DFT results

Q: What does r²SCAN+U give for orthoferrite FeTmO3?
A: The bulk modulus K is 200 GPa.

Task: estimate the GGA-PBEsol result for Al2Mn3CrB4 (#25).
Answer: bulk modulus K 239 GPa

Task: estimate the r²SCAN result for PbCaSb2O8 (#2).
Answer: bulk modulus K 159 GPa

Task: estimate the r²SCAN result for TeO3 (#2).
Answer: bulk modulus K 54 GPa

Q: What does r²SCAN+rVV10 give for Ru4CrSc3Hg6Ba2O24 (#148)?
A: The bulk modulus K is 185 GPa.

Task: estimate the r²SCAN result for Ta12Mn12C5 (Imm2).
Answer: bulk modulus K 163 GPa

Task: estimate the r²SCAN+rVV10 result for Ag5KTe2Se (#136).
Answer: bulk modulus K 38 GPa

Q: What does r²SCAN give for Ga2InMnTi4 (#47)?
A: The bulk modulus K is 104 GPa.

Q: What does r²SCAN+U give for Mn2Sr2O5 (#55)?
A: The bulk modulus K is 122 GPa.

Q: What does r²SCAN give for AlVO4-type AlPO4?
A: The bulk modulus K is 144 GPa.
Measurements on AlPO4 (berlinite, P3121) find a bulk modulus of 36 GPa (single crystal, isothermal, K' assumed 4, diamond anvil cell XRD).

Task: estimate the r²SCAN result for cubic CdF2.
Answer: bulk modulus K 113 GPa
As measured, CdF2 (Fm-3m) has a bulk modulus of 105.4 GPa (adiabatic).

Task: estimate the r²SCAN+rVV10 result for Au2GeSiP2 (#1).
Answer: bulk modulus K 102 GPa

Task: estimate the r²SCAN result for Nb5Ba5O14 (#10).
Answer: bulk modulus K 159 GPa

Task: estimate the r²SCAN result for Al12Ni7Na9O36 (#12).
Answer: bulk modulus K 96 GPa

Task: estimate the r²SCAN+rVV10 result for LiCrTe2 (Fd-3m).
Answer: bulk modulus K 45 GPa

Task: estimate the r²SCAN+rVV10 result for HgP2 (#194).
Answer: bulk modulus K 33 GPa